Calculated properties

Compound & Symmetry & Method & Result \\
\hline
Ba2YReO6 & Fm-3m & r²SCAN & mean Bader charge (Ba) 1.58 e; mean Bader charge (Y) 2.18 e; mean Bader charge (Re) 2.57 e; mean Bader charge (O) -1.32 e \\
Y4Ir3 & R-3m & r²SCAN & mean Bader charge (Y) 1.60 e; mean Bader charge (Ir) -2.14 e \\
Mg2ScCr3Se8 & R-3m & r²SCAN & mean Bader charge (Mg) 1.65 e; mean Bader charge (Sc) 1.82 e; mean Bader charge (Cr) 1.31 e; mean Bader charge (Se) -1.13 e \\
Pd2PtZn & P4/mmm & r²SCAN & mean Bader charge (Pd) -0.17 e; mean Bader charge (Pt) -0.18 e; mean Bader charge (Zn) 0.52 e \\
Ti$_{7}$Sn$_{4}$ & R$\bar{3}$m & r²SCAN & mean Bader charge (Ti) 0.88 e; mean Bader charge (Sn) -1.54 e \\
Pt$_{2}$AsTe & R3m & r2SCAN+rVV10 & mean Bader charge (Pt) -0.37 e; mean Bader charge (As) 0.32 e; mean Bader charge (Te) 0.42 e \\
NiPt & R-3m & r²SCAN & mean Bader charge (Ni) 0.38 e; mean Bader charge (Pt) -0.38 e \\
TiPdPtIn & F$\bar{4}$3m & r²SCAN & mean Bader charge (Ti) 1.56 e; mean Bader charge (Pd) -0.76 e; mean Bader charge (Pt) -1.41 e; mean Bader charge (In) 0.61 e \\